DFT results

Mg8Pt4Pd2ZnAu (space group P2/m, No. 10) was studied in HSE12s, where its electronic DOS in a window of about ±0.4 eV centered on the Fermi energy equals 0.297 states/eV per atom. Sc2Co9Ga (space group P4/mmm, No. 123) was studied in r2SCAN, where its electronic DOS in a window of about ±0.4 eV centered on the Fermi energy equals 0.682 states/eV per atom, its spin polarisation of the electronic states near the Fermi level equals -71.31 %, its single-crystal elastic constant C11 equals 147.5 GPa, its single-crystal elastic constant C12 equals 105.6 GPa, its single-crystal elastic constant C13 equals 151.4 GPa and its single-crystal elastic constant C33 equals 170.4 GPa. Within LAK, Nb2WSi3C6 (space group P3m1, No. 156) is found to have an electronic DOS in a window of about ±0.4 eV centered on the Fermi energy of 0.269 states/eV per atom. In4SiS3 (space group P2/c, No. 13) was studied in PBEsol, where its electronic DOS in a window of about ±0.4 eV centered on the Fermi energy equals 0.250 states/eV per atom, its Voigt–Reuss–Hill shear modulus equals 31.31 GPa, its Young's modulus (Voigt–Reuss–Hill average) equals 80.99 GPa, its maximum phonon frequency at Γ (simulation cell) equals 284.0 cm-1, its energy per atom referenced to the I4/mmm atomic arrangement equals 9.818 meV atom⁻¹ and its Poisson's ratio νH in the Hill approximation equals 0.293. Within LDA, Fe2Pd3Au (space group P4/mmm, No. 123) (in the ferromagnetic phase) is found to have an electronic DOS in a window of about ±0.4 eV centered on the Fermi energy of 0.782 states/eV per atom, a spin polarisation of the electronic states near the Fermi level of -48.19 % and a highest spin moment of any atom of 2.874 μ_B. ZrCd2 (space group I41/amd, No. 141) (-2.25% equibiaxial strain in (001), other strain components zero) was studied in PBEsol, where its electronic DOS in a window of about ±0.4 eV centered on the Fermi energy equals 0.839 states/eV per atom, its energy difference ΔE with respect to the unstrained lattice equals 14.10 meV atom⁻¹ and its avg. in-plane stress (+ = tension) equals -5.106 GPa. CoIn2 (space group Fddd) (+0.75% uniaxial strain along [001]) was studied in HISS, where its electronic DOS in a window of about ±0.4 eV centered on the Fermi energy equals 0.380 states/eV per atom, its energy difference ΔE with respect to the unstrained lattice equals 0.516 meV atom⁻¹ and its applied uniaxial stress (σ > 0 for tension) equals 1.261 GPa. VPtGa (space group Cmcm, No. 63) (uniaxial [010] strain of -3%) was studied in HSE06, where its electronic DOS in a window of about ±0.4 eV centered on the Fermi energy equals 0.289 states/eV per atom, its highest spin moment of any atom equals 2.222 μ_B and its applied uniaxial stress (σ > 0 for tension) equals -7.575 GPa. Within HSE06, MnCo4Te6 (space group R-3) (remark: not the ground state) is found to have an electronic DOS in a window of about ±0.4 eV centered on the Fermi energy of 0.326 states/eV per atom, a spin polarisation of the electronic states near the Fermi level of 44.10 % and a highest spin moment of any atom of 4.209 μ_B. Within r2SCAN, Ba2RuFeO6 (space group P4/mmm, No. 123) (P4/mmm atomic arrangement with 33% mixed pairs) is found to have an electronic DOS in a window of about ±0.4 eV centered on the Fermi energy of 0.188 states/eV per atom, a spin polarisation of the electronic states near the Fermi level of 5.98 %, a highest spin moment of any atom of 3.855 μ_B and an energy per atom referenced to the Fm-3m atomic arrangement of 39.04 meV atom⁻¹. Within r2SCAN, CdSnSb2 (space group Amm2, No. 38) is found to have an electronic DOS in a window of about ±0.4 eV centered on the Fermi energy of 0.206 states/eV per atom and an energy per atom referenced to the I-42d atomic arrangement of 50.49 meV atom⁻¹. Within LDA, SnPt3Te8 (space group P-3m1) (+2% biaxial strain in the (0001) plane) is found to have an electronic DOS in a window of about ±0.4 eV centered on the Fermi energy of 0.404 states/eV per atom. Within LDA, CuNi7Sn8 (space group P-3m1, No. 164) is found to have an electronic DOS in a window of about ±0.4 eV centered on the Fermi energy of 0.478 states/eV per atom. Within LAK, LiNbCoAl (space group P-43m, No. 215) is found to have an electronic DOS in a window of about ±0.4 eV centered on the Fermi energy of 0.512 states/eV per atom. Au3AgBi2In2 (space group Pmmm, No. 47) was studied in MS0, where its electronic DOS in a window of about ±0.4 eV centered on the Fermi energy equals 0.387 states/eV per atom. CrPt2Al (space group P4/mmm) was studied in AM05, where its electronic DOS in a window of about ±0.4 eV centered on the Fermi energy equals 0.461 states/eV per atom and its highest spin moment of any atom equals 3.427 μ_B. Within HSE12s, Ni2P (space group I4/mcm, No. 140) is found to have an electronic DOS in a window of about ±0.4 eV centered on the Fermi energy of 0.384 states/eV per atom. Within PBEsol+SOC, MnRhCoAl (space group F-43m, No. 216) is found to have an electronic DOS in a window of about ±0.4 eV centered on the Fermi energy of 0.621 states/eV per atom, a highest spin moment of any atom of 2.975 μ_B and a maximum absolute m_orb over all atomic sites of 0.026 μ_B. Ga2Al4N3As3 (space group Cm, No. 8) (uniaxial strain ∥ [010]: +2%, transverse dimensions constant) was studied in mBEEF, where its electronic DOS in a window of about ±0.4 eV centered on the Fermi energy equals 0.061 states/eV per atom. Within PBEsol, Ta3Mn5Co3Zn (space group P3m1, No. 156) is found to have an electronic DOS in a window of about ±0.4 eV centered on the Fermi energy of 1.148 states/eV per atom, a spin polarisation of the electronic states near the Fermi level of -3.14 % and a highest spin moment of any atom of 0.633 μ_B. Mg2Si (space group Pnma, No. 62) (uniaxial [001] strain of -1.6%) was studied in HSE06, where its electronic DOS in a window of about ±0.4 eV centered on the Fermi energy equals 0.124 states/eV per atom. Y2Mo2O7 (space group Fd-3m) (+0.8% uniaxial strain along [001]) was studied in r2SCAN, where its electronic DOS in a window of about ±0.4 eV centered on the Fermi energy equals 0.222 states/eV per atom, its spin polarisation of the electronic states near the Fermi level equals 99.97 %, its highest spin moment of any atom equals 1.764 μ_B, its energy difference ΔE with respect to the unstrained lattice equals 0.540 meV atom⁻¹ and its applied uniaxial stress (σ > 0 for tension) equals 2.011 GPa. Within optPBE-vdW, Fe6PtPd (space group Cm, No. 8) is found to have an electronic DOS in a window of about ±0.4 eV centered on the Fermi energy of 1.231 states/eV per atom, a spin polarisation of the electronic states near the Fermi level of -35.25 % and a highest spin moment of any atom of 2.604 μ_B. Within LDA (VWN), Ga2CrTeO8 (space group Cmmm, No. 65) is found to have an electronic DOS in a window of about ±0.4 eV centered on the Fermi energy of 0.199 states/eV per atom, a spin polarisation of the electronic states near the Fermi level of 86.16 % and a highest spin moment of any atom of 1.773 μ_B.